Li3UNp2S6 in C2/m was studied in r²SCAN, where its volume equals 21.7 Å³ per atom.
Within r2SCAN+rVV10, C11H14N2O5 in P-1 is found to have a volume of 8.7 Å³ per atom.
Within r²SCAN, V2Ni3Ru3 in Pmmm is found to have a volume of 12.2 Å³ per atom.
LaCuGa in C2/m was studied in r²SCAN, where its volume equals 21.5 Å³ per atom.